Computed values

Q: What does DFT (PBEsol) give for polar o-HfO2 with 6.25% of the cations replaced by Ce ((111)-oriented film at -1% epitaxial strain, biaxial, one Hf30Ce2O64 special quasirandom structure, uniform switching through the t-phase) (remark: the same calculation in r2SCAN+rVV10 missed its lab check; real films switch at far lower fields)?
A: The forward-switching intrinsic Ec, from the steepest gradient of the energy–polarization path is 14.9 MV/cm and the homogeneous-switching coercive field from the path's steepest slope, backward is 15.1 MV/cm.

Task: estimate the r2SCAN+rVV10 result for polar orthorhombic (Pca21) ZrO2 with Ca on 3.12% of the cation sites and compensating vacancies on 1.56% of the O sites ((111) film at -2% biaxial strain, one quasi-random Zr31CaO63 cell, uniform polarization reversal with the polar and spacer layers swapping roles) (remark: this method missed its lab check; real films switch at far lower fields).
Answer: forward-switching intrinsic Ec, from the steepest gradient of the energy–polarization path 8.3 MV/cm and homogeneous-switching coercive field from the path's steepest slope, backward 5.1 MV/cm

Q: What does r2SCAN+rVV10 give for wurtzite GaN alloyed with Sc at 50% of the cation sites (ε = 0% (biaxial), (0001) film, Ga24Sc24N48 SQS supercell, collective wurtzite-to-wurtzite inversion via the layered-hexagonal geometry) (remark: this method missed its lab check; real films switch at far lower fields)?
A: The forward-switching intrinsic Ec, from the steepest gradient of the energy–polarization path is 15.6 MV/cm and the homogeneous-switching coercive field from the path's steepest slope, backward is 15.5 MV/cm.

Q: What does r2SCAN meta-GGA give for polar o-HfO2 with 18.8% of the cations replaced by Sn (mechanically free, single SQS configuration Hf26Sn6O64, uniform polarization flip, spacer layers turn polar and polar layers turn into spacers) (remark: the same calculation in r2SCAN+rVV10 missed its lab check; real films switch at far lower fields)?
A: The forward-switching intrinsic Ec, from the steepest gradient of the energy–polarization path is 18.2 MV/cm and the homogeneous-switching coercive field from the path's steepest slope, backward is 19.8 MV/cm.

Task: estimate the DFT-LDA result for polar orthorhombic (Pca21) ZrO2 with Sc on 6.25% of the cation sites and compensating vacancies on 1.56% of the O sites ((111) film at +1% biaxial strain, one quasi-random Zr30Sc2O63 cell, uniform polarization reversal through the tetragonal structure) (remark: the same calculation in r2SCAN+rVV10 missed its lab check; real films switch at far lower fields).
Answer: forward-switching intrinsic Ec, from the steepest gradient of the energy–polarization path 7.2 MV/cm and homogeneous-switching coercive field from the path's steepest slope, backward 7.0 MV/cm

Q: What does DFT-LDA give for ZrO2:In (Pca2₁, 6.25% cation-site substitution, 1.56% of O sites vacant for charge balance) (mechanically free, single SQS configuration Zr30In2O63, uniform polarization flip, spacer layers turn polar and polar layers turn into spacers) (remark: the same calculation in r2SCAN+rVV10 missed its lab check; real films switch at far lower fields)?
A: The forward-switching intrinsic Ec, from the steepest gradient of the energy–polarization path is 8.7 MV/cm and the homogeneous-switching coercive field from the path's steepest slope, backward is 7.4 MV/cm.

Q: What does DFT-LDA give for Al-doped, O-deficient Pca2_1 HfO2 with Al on 6.25% of cation sites and O vacancies on 1.56% (charge-compensating) plus 1.56% (uncompensated) of the O sites (mechanically free, single SQS configuration Hf30Al2O62, uniform polarization flip, spacer layers turn polar and polar layers turn into spacers) (remark: the same calculation in r2SCAN+rVV10 missed its lab check; real films switch at far lower fields)?
A: The forward-switching intrinsic Ec, from the steepest gradient of the energy–polarization path is 13.2 MV/cm and the homogeneous-switching coercive field from the path's steepest slope, backward is 8.4 MV/cm.

Task: estimate the r2SCAN+rVV10 result for ZrO2:Al (Pca2₁, 6.25% cation-site substitution, 1.56% of O sites vacant for charge balance) (uniform switching with polar-spacer interchange, (001) film, ε_biax = 0%, one quasirandom Zr30Al2O63 cell) (remark: this method missed its lab check; real films switch at far lower fields).
Answer: forward-switching intrinsic Ec, from the steepest gradient of the energy–polarization path 4.8 MV/cm and homogeneous-switching coercive field from the path's steepest slope, backward 3.1 MV/cm

Q: What does DFT (PBEsol) give for wurtzite GaN alloyed with Sc at 25% of the cation sites (stress-free, single Ga36Sc12N48 special quasirandom structure, collective polarization reversal through the hexagonal-BN-like intermediate) (remark: the same calculation in r2SCAN+rVV10 missed its lab check; real films switch at far lower fields)?
A: The forward-switching intrinsic Ec, from the steepest gradient of the energy–polarization path is 23.7 MV/cm and the homogeneous-switching coercive field from the path's steepest slope, backward is 23.5 MV/cm.

Task: estimate the DFT (PBEsol) result for ZrO2:Mg (Pca2₁, 3.12% cation-site substitution, 1.56% of O sites vacant for charge balance) (uniform switching with polar-spacer interchange, (001) film, ε_biax = -3%, one quasirandom Zr31MgO63 cell) (remark: the same calculation in r2SCAN+rVV10 missed its lab check; real films switch at far lower fields).
Answer: forward-switching intrinsic Ec, from the steepest gradient of the energy–polarization path 10.8 MV/cm and homogeneous-switching coercive field from the path's steepest slope, backward 8.0 MV/cm

Q: What does r2SCAN meta-GGA give for ZrO2:Gd (Pca2₁, 6.25% cation-site substitution, 1.56% of O sites vacant for charge balance) (ε = +1% (biaxial), (001) film, Zr30Gd2O63 SQS supercell, uniform P reversal, oxygen moving across the cation planes via a Pbcm structure) (remark: the same calculation in r2SCAN+rVV10 missed its lab check; real films switch at far lower fields)?
A: The forward-switching intrinsic Ec, from the steepest gradient of the energy–polarization path is 16.3 MV/cm and the homogeneous-switching coercive field from the path's steepest slope, backward is 15.0 MV/cm.

Q: What does DFT-LDA give for w-GaN with 33.3% Sc on the cation sublattice, ordered as complete columns parallel to c (no applied stress, Ga32Sc16N48 supercell, polarization reversed uniformly by way of the layered hexagonal phase) (remark: the same calculation in r2SCAN+rVV10 missed its lab check; real films switch at far lower fields)?
A: The forward-switching intrinsic Ec, from the steepest gradient of the energy–polarization path is 21.3 MV/cm and the homogeneous-switching coercive field from the path's steepest slope, backward is 21.4 MV/cm.

Task: estimate the r2SCAN+rVV10 result for wurtzite ZnO with Cd on 4.17% of the cation sites (stress-free, one quasi-random Zn46Cd2O48 cell, uniform polarization reversal through the layered hexagonal structure) (remark: this method missed its lab check; real films switch at far lower fields).
Answer: forward-switching intrinsic Ec, from the steepest gradient of the energy–polarization path 17.8 MV/cm and homogeneous-switching coercive field from the path's steepest slope, backward 17.8 MV/cm

Task: estimate the DFT (PBEsol) result for polar o-HfO2 with 75% of the cations replaced by Zr (zero stress, single Zr24Hf8O64 SQS, homogeneous polarization switching via Pbcm, O ions crossing the cation planes) (remark: the same calculation in r2SCAN+rVV10 missed its lab check; real films switch at far lower fields).
Answer: forward-switching intrinsic Ec, from the steepest gradient of the energy–polarization path 15.2 MV/cm and homogeneous-switching coercive field from the path's steepest slope, backward 15.2 MV/cm

Task: estimate the DFT (PBEsol) result for polar orthorhombic (Pca21) HfO2 with V on 3.12% of the cation sites and N on 1.56% of the anion sites (stress-free, one quasi-random Hf31VO63N cell, uniform polarization reversal with oxygen crossing the cation planes, through Pbcm) (remark: the same calculation in r2SCAN+rVV10 missed its lab check; real films switch at far lower fields).
Answer: forward-switching intrinsic Ec, from the steepest gradient of the energy–polarization path 17.0 MV/cm and homogeneous-switching coercive field from the path's steepest slope, backward 17.0 MV/cm

Task: estimate the DFT (PBEsol) result for Pca2₁ ZrO2 with Sc on 3.12% and Nb on 3.12% of the cation sites (zero stress, single Zr30ScNbO64 SQS, homogeneous polarization switching via Pbcm, O ions crossing the cation planes) (remark: the same calculation in r2SCAN+rVV10 missed its lab check; real films switch at far lower fields).
Answer: forward-switching intrinsic Ec, from the steepest gradient of the energy–polarization path 14.3 MV/cm and homogeneous-switching coercive field from the path's steepest slope, backward 14.3 MV/cm